[r2SCAN, averaged at 300 K] Li2Ge4O9 in #29: avg. mh* = 3.35 m_e
[r2SCAN+rVV10, averaged at 300 K] AgMgAlCl6 (silver magnesium aluminum chloride) in #149: avg. mh* = 3.14 m_e
[r2SCAN, averaged at 300 K] intermetallic SrMn2Bi2 in #164: avg. mh* = 0.40 m_e
[r2SCAN+rVV10, averaged at 300 K] InTeBr in #14: avg. mh* = 0.79 m_e
[r2SCAN, averaged at 300 K] Tl2GeAs2S6 in #147: avg. mh* = 1.09 m_e
[a calculation of effective masses (r2SCAN on HSE06's structure, without spin-orbit coupling)] CdGaPS in Cc: avg. mh* = 0.79 m_e, electron DOS mass = 0.14 m_e, electron effective mass in the lightest direction = 0.13 m_e, largest principal value of the conduction-band effective mass tensor = 0.16 m_e, splitting between the lowest and next conduction bands at the conduction band minimum = 1.06 eV, m*_DOS,h = 1.54 m_e
[a calculation of effective masses (r2SCAN on HSE06's structure, without spin-orbit coupling)] Sr2PdO3 in Immm: avg. mh* = 1.72 m_e, electron DOS mass = 2.13 m_e, electron effective mass in the lightest direction = 0.18 m_e, largest principal value of the conduction-band effective mass tensor = 14.96 m_e, splitting between the lowest and next conduction bands at the conduction band minimum = 2.89 eV, m*_DOS,h = 6.36 m_e
[r2SCAN, averaged at 300 K] Pb2HgBr6 (lead mercury bromide) in #2: avg. mh* = 1.35 m_e